Compound & Symmetry & System & Method & Result \\
\hline
wurtzite AlN & P63mc & As on N's site & hybrid DFT (HSE06) & distance from the As atom to its nearest neighbour, Al (charge +1) 2.25 Å; displacement of the As atom from the lattice site (charge +1) 0.14 Å; distance from the As atom to its nearest neighbour, Al (charge 0) 2.23 Å; displacement of the As atom from the lattice site (charge 0) 0.05 Å \\
alpha-AlF3 & R-3c & As on F's site & DD-RSH-CAM & distance from the As atom to its nearest neighbour, Al (charge 0) 2.37 Å; displacement of the As atom from the lattice site (charge 0) 1.15 Å; distance from the As atom to its nearest neighbour, Al (charge -1) 2.28 Å; displacement of the As atom from the lattice site (charge -1) 1.06 Å; distance from the As atom to its nearest neighbour, Al (charge -2) 2.25 Å; displacement of the As atom from the lattice site (charge -2) 1.14 Å \\
AlSb & F$\bar{4}$3m & interstitial arsenic atom & r2SCAN+rVV10 & distance from the As atom to its nearest neighbour, Al (charge 0) 2.39 Å; distance from the As atom to its nearest neighbour, Al (charge -1) 2.34 Å \\
YAl3N4 & Cm & As on N's site, an ordered alloy, on the 2a site with 4 Al neighbours at a mean 2.02 Å & hybrid DFT (HSE06) & distance from the As atom to its nearest neighbour, Al (charge 0) 2.42 Å; displacement of the As atom from the lattice site (charge 0) 0.18 Å \\